Computed values

amorphous Si3N4 with 4.3 × 10¹⁴ F/cm² and 4.3 × 10¹⁴ NH/cm², etch step (*N)2(*NH)SiF + H2O(g) → (*N)(*NH)SiF(OH) + *NH (H2O breaking the Si-N back bond (to *N)), attack on the 1.84 Å bond of the Si with pre-reaction bonds to F (1.59 Å) and N (1.69, 1.80, 1.84 Å), in a cell of 1.16 nm² by transition-state theory on rev-vdW-DF2//r2SCAN+rVV10 (remark: r2SCAN+rVV10 missed its lab check on barriers; its edge-sharing tetrahedra may be unusually reactive; one patch of a glass that a learned potential made; one site of one small amorphous model; the surface is metastable, as it has a lower form) => log₁₀ of the barrier-crossing rate (s⁻¹ per free site) from the gas phase at 25 °C and 1 Torr -11.3, log₁₀ of the barrier-crossing rate (s⁻¹ per free site) from the gas phase at 250 °C and 1 Torr -5.8, log₁₀ of the barrier-crossing rate (s⁻¹ per free site) from the gas phase at 600 °C and 1 Torr -2.7, decadic logarithm of the barrier-crossing rate constant in s⁻¹ from the adsorbed state at 25 °C -9.6, decadic logarithm of the barrier-crossing rate constant in s⁻¹ from the adsorbed state at 250 °C -0.3, decadic logarithm of the barrier-crossing rate constant in s⁻¹ from the adsorbed state at 600 °C 4.6
rhombohedral BaTiO3, Si_O defect, using elemental reference phases for the atomic chemical potentials by r2SCAN with HSE06 band edges (remark: an unsure finite-size correction; not checked against measurements) => energy of defect formation with the Fermi level at the gap centre 2.89 eV, equilibrium charge state for a mid-gap Fermi level 6 e
CH3CHCH2* → CH3CCH2* + H* on Si/Ti-terminated Ti5Si3(0001) by harmonic transition-state theory on r2SCAN+rVV10//rev-vdW-DF2 (remark: the same calculation in rev-vdW-DF2 missed its lab check on barriers; run without spin, with rev-vdW-DF2's change with spin added; the program warned about an electronic state) => log10 of the forward rate constant in s⁻¹ at 200 °C 6.7, log10 of the forward rate constant in s⁻¹ at 300 °C 7.8, log10 of the forward rate constant in s⁻¹ at 400 °C 8.5, log₁₀(k_−1/s⁻¹), reverse step, per site with θ = 1 for each reacting adsorbate, T = 300 °C -4.1, log10 of the reactive sticking coefficient at 300 °C 0.0
InGaZnO4 (P2/m), Tc on Ga's site, Ga and Zn ordered in rows, charge +1, spin 3/2, about Cs symmetry, nucleus: In with 6 O at 2.13 to 2.23 Å, 3.66 Å from the atom with the most spin, mean of 2 alike by PBEsol on HSE06 geometries (remark: the isotropic part lacks core polarization) => Fermi contact hyperfine parameter a of ¹¹⁵In 39.8 MHz, axial hyperfine parameter b for indium-115 (with A∥ = a + 2b) 1.61 MHz
elementary step *H2 → 2 *H on Mo(110) in the presence of 2.3 adsorbed EtCp per nm², surface cell area 1.75 nm² by harmonic transition-state theory on r2SCAN+rVV10//rev-vdW-DF2 (remark: the same calculation in rev-vdW-DF2 missed its lab check on clean surfaces' barriers; an adsorbed state may be short-lived; it may split as it lands; the saddle has no imaginary mode on a rigid slab; the saddle is mainly another motion than the bond's breaking) => log10 of the forward rate constant in s⁻¹ at 200 °C 12.8, log10 of the forward rate constant in s⁻¹ at 300 °C 12.8, log10 of the forward rate constant in s⁻¹ at 400 °C 12.8
an In dangling bond (backed by two P and one O) near the interface of HfO2 on In-terminated InP(001), 0.9 Å into the InP from interface 2, the lower cation-terminated (001) face of InP against HfO2, total charge +1, reaction: In-H → bare In + H in a nearby bond by r²SCAN (remark: one path at one site in one model; the products have a lower arrangement; not checked against measurements) => energy change of the reaction (products minus reactants) -0.34 eV
bare bixbyite-type Y2O3(111), reaction Y* + 3 HCl(g) + PEt3(g) → Y vacancy holding 3 H + YCl3(PEt3)(g) at a top Y atom (originally bonded to 5 O), 1.94 nm² surface cell by r2SCAN+rVV10 (remark: not checked against measurements) => net reaction energy per atom removed -1.81 eV
Ag_Ru in a-Ru50Zr50, arithmetic mean over sites by r²SCAN (remark: not checked against measurements; a learned potential made the glass; sites were chosen for an easy hop of the host's atom) => binding energy to a neighboring Ru vacancy (positive = attractive) 0.00 eV, Em (hop into adjacent Ru vacancy) 0.71 eV
GaN, V_Ga-Sn_Ga pair, charge +1, spin 3/2, about Cs symmetry, nucleus: Ga with 4 N at 1.93 to 1.95 Å, 3.91 Å from the atom with the most spin by r2SCAN on HSE06 geometries (remark: the ground state is unsure; the isotropic part lacks core polarization; in a test radical the isotropic part was over 25% off the all-electron value) => ⁶⁹Ga isotropic hyperfine coupling -33.2 MHz, anisotropic part (A∥ − a_iso)/2 of the ⁶⁹Ga hyperfine interaction 1.00 MHz
GaSb, Sb_Ga defect, most favourable atomic arrangement for each defect charge by HSE06 (remark: not checked against measurements) => one third of the trace of the isotropic elastic dipole tensor, Tr(P)/3, in the +1 charge state with the Fermi energy at the valence-band edge (positive if the defect expands the lattice) 7.1 eV
reaction MoH2Cp2* → MoHCp2* + H* on Si-terminated tetragonal MoSi2(112) precovered with 4.8 CH3 per nm², surface cell area 1.65 nm² by r2SCAN+rVV10//rev-vdW-DF2 (remark: the same calculation in rev-vdW-DF2 missed its lab check on clean surfaces' barriers; the surface itself rearranges; the layer rearranges into a higher form than its reference, and a lower one may exist) => ETS − EIS, with the adsorbed reactant as initial state 0.77 eV, apparent activation energy relative to the gas-phase reactant 0.27 eV
pristine tantalum (110) substrate, surface Ta atom (bonded to 10 Ta, and to N of the adsorbate; level with the adsorbate-free surface's top heavy atom; one of 2 alike) beside the adsorbed product of the step NH3 → NH2* + H* (NH3 dissociates at a bond to H), at a coverage of 0.81/nm² by RPBE ΔSCF on r2SCAN+rVV10 geometries (remark: the product may have lower forms) => Ta 4f7/2 BE (vs. EF, one-point calibration to experiment) 22.04 eV, Ta 4f7/2 core-level shift with respect to the substrate line 0.48 eV
Sc2O3 in the amorphous state, reaction Sc-O + HF → Sc-F + H-O of one molecule with one Sc-O bond, at one 2.18 Å bond chosen for a low-lying TS, where the attacked Sc has 7 O neighbors and the leaving O has 4 Sc, at 98°, 104° and 143° to the bond by r2SCAN+rVV10 (remark: a learned potential made the glass; the molecule falls apart with no barrier; the attacked bond doesn't fully break) => calculated Eg(Γ) of the product cell 3.95 eV
pristine monoclinic HfO2(-111), Br atom (in Br3Si; bonded to Si, and to Hf of the surface; one of 2 alike) of reacted SiBr4 (split into Br3Si (on Hf and O) and Br (on Hf)), at a coverage of 0.76/nm² by PBEsol ΔSCF on r2SCAN+rVV10 geometries (remark: not checked against measurements; other products may be lower) => ΔBE(Br 3d5/2) vs. Br bonded to Si in SiBr4(g) -0.68 eV
N diffusing along the Σ7 (321) grain boundary with symmetric tilt about [-111] in face-centred cubic Ir by GGA-PBEsol (remark: the same calculation in r2SCAN missed its lab check) => energy difference between substitutional N and the most stable state of N there 0.66 eV, energy of the N interstitial relative to the lowest-energy N configuration there 0.00 eV
Ti substituting for Al at the Σ3 (111)[1-10] symmetric tilt grain boundary in CsCl-type RuAl, 6.49 solute atoms per nm² by r2SCAN + Landauer transport (remark: this method missed its lab check on pure metals' clean boundaries; the solute hardly binds there; the solute's site lies off the boundary plane; may not be converged) => impurity-induced excess boundary resistance (resistance × area) -0.11 fΩ m², AR 1.39 fΩ m², mean reflection coefficient for electrons 65.9 %, G/A (Landauer) 0.4731 ×10¹⁵ S/m²